DFT results

NbFe4P2 (P42/mnm); r2SCAN; EFG Vzz (P) 1.76 ×10²¹ V/m²; ηQ(P) 0.19
monoclinic Ca3Al2Ge4 (C2/m, monoclinic); r2SCAN; ε″ (interband, 0.5 eV) 23; ε″ (interband, 0.75 eV) 12; ε″ (interband, 1 eV) 7.4; ε″ (interband, 1.25 eV) 4.7; ε″ (interband, 1.5 eV) 5.5; ε″ (interband, 2 eV) 14
tetragonal RhAu2Zn4 (I4/mmm, tetragonal); r2SCAN; R at λ = 450 nm 56 %; R at λ = 550 nm 68 %; R at λ = 633 nm 80 %; R at λ = 650 nm 81 %
MgMnCr2Se6 (R3); r2SCAN; N(EF) 0.035 per eV per atom
triclinic C18H17NO3S (P-1, triclinic); r²SCAN+rVV10; mean atomic volume 9.1 Å³/atom
Na2BiCrF8 (Cmmm); r²SCAN+U; 2p-projected electron count per F site in the occupied bands 5.7; band center ε_2p − E_VBM of occupied F states -3.47 eV
tetragonal ZrVPt6 (P4/mmm, tetragonal); r2SCAN; 4d-projected electron count per Zr site in the occupied bands 2.9; normalized first moment of the occupied Zr 4d projected density of states about EF -3.91 eV; 3d-projected electron count per V site in the occupied bands 3.7; normalized first moment of the occupied V 3d projected density of states about EF -2.14 eV; 5d-projected electron count per Pt site in the occupied bands 9.0; normalized first moment of the occupied Pt 5d projected density of states about EF -3.75 eV
monoclinic RbPu(CO3)2 (C2/c, monoclinic); r²SCAN+U; mean atomic volume 14.5 Å³/atom
hexagonal Na6CrP4 (P6_3mc, hexagonal); r2SCAN; shortest Cr–P distance 2.19 angstrom; shortest Na–P distance 2.87 angstrom
cubic Ba2NdRuO6 (Fm-3m, cubic); r2SCAN; density 6.62 g/cm^3
tetragonal DyTi2Ga4 (I4/mmm, tetragonal); r2SCAN; 5d-projected electron count per Dy site in the occupied bands 2.3; normalized first moment of the occupied Dy 5d projected density of states about EF -2.31 eV; 3d-projected electron count per Ti site in the occupied bands 2.9; normalized first moment of the occupied Ti 3d projected density of states about EF -1.50 eV; 4s-projected electron count per Ga site in the occupied bands 1.1; normalized first moment of the occupied Ga 4s projected density of states about EF -6.78 eV
tetragonal Ba2Sr2BiSbO (I4mm, tetragonal); r²SCAN+rVV10; B0 41 GPa
monoclinic Tl2PbNi2O6 (C2/m, monoclinic); r²SCAN+U; Fermi-level density of states g(EF) in the presence of SOC 0.27 per eV per atom
tetragonal ZrPd6Au2 (P4_2/mnm, tetragonal); r2SCAN; unscreened intraband plasma energy 4.47 eV; lowest unscreened intraband plasma energy over electric-field directions 3.58 eV; plasmonic figure of merit −ε′/ε″ at 633 nm 0.09; opaque-surface solar absorptance α_sol 40 %; visible transmittance T_vis at a film thickness of 10 nm 22 %; hyperbolic window width 0.00 eV
cubic Pd6PtAg (Fm-3m, cubic); r2SCAN; shear modulus of elasticity 57.7 GPa; E-modulus 156 GPa; Poisson ratio 0.36; density 12.8 g/cm^3; K 180 GPa; universal anisotropic index 0.94
orthorhombic SrLuCuTeSe2 (Cmcm, orthorhombic); r²SCAN+rVV10; mean Sr Bader volume 19.7 Å³; mean Lu Bader volume 14.7 Å³; mean Cu Bader volume 14.6 Å³; mean Te Bader volume 37.6 Å³; mean Se Bader volume 33.9 Å³
orthorhombic Sc13Mg3 (Amm2, orthorhombic); r2SCAN; mean atomic volume 24.6 Å³/atom
tetragonal NbFeRh6 (P4/mmm, tetragonal); r2SCAN; Nb 4d partial density of states at the Fermi level per eV per Nb atom 0.34; Fe 3d partial density of states at the Fermi level per eV per Fe atom 0.39; Rh 4d partial density of states at the Fermi level per eV per Rh atom 0.61
hexagonal ScPdSb (P6_3mc, hexagonal); r2SCAN; bulk resistivity times mean free path along the axis where the product is largest 210 ×10⁻¹⁶ Ω m²
monoclinic Sr2AgZn3 (Cm, monoclinic); r2SCAN; heat of formation -0.25 eV atom⁻¹
orthorhombic Gd5Pt2In4 (Pbam, orthorhombic); r2SCAN; Fermi-level density of states g(EF) in the presence of SOC 0.49 per eV per atom
LaYTe2 (R3m); r²SCAN+rVV10; elastic constant C11 92.2 GPa; elastic constant C12 36.6 GPa; elastic constant C13 52.1 GPa; elastic constant C33 100 GPa; elastic constant C44 51.8 GPa; elastic constant C14 -10.1 GPa
rhombohedral MgTi2Fe8Ga (R3m, rhombohedral); r2SCAN; B0 112 GPa
tetragonal Ti2WPt (P4/mmm, tetragonal); r2SCAN; R at λ = 450 nm 55 %; R at λ = 550 nm 60 %; R at λ = 633 nm 65 %; R at λ = 650 nm 66 %